First-principles data

According to HSE06, technetium substituting for silicon in α-quartz silicon dioxide (charge +2, spin 1/2, about C2 symmetry, nucleus: O with 2 Si at 1.58 to 1.63 Å, 4.1 Å from the atom with the most spin, mean of 2 alike) has a principal ¹⁷O hyperfine value (smallest in size) of -0.03 MHz, a principal ¹⁷O hyperfine value (middle in size) of 0.05 MHz, a principal ¹⁷O hyperfine value (largest in size) of -2.63 MHz and a core-polarization part of the isotropic ¹⁷O hyperfine coupling of 0.55 MHz. According to HSE06, aluminum substituting for hafnium in polar orthorhombic hafnia (No. 29) (charge 0, spin 1/2, about C1 symmetry, nucleus: O with 3 Hf at 2.02 to 2.10 Å, 2.8 Å from the atom with the most spin) (remark: a lower, rearranged state exists; the electron may be partly the host's own) has a principal ¹⁷O hyperfine value (smallest in size) of -0.28 MHz, a principal ¹⁷O hyperfine value (middle in size) of -0.38 MHz, a principal ¹⁷O hyperfine value (largest in size) of -9.46 MHz and a core-polarization part of the isotropic ¹⁷O hyperfine coupling of 2.27 MHz.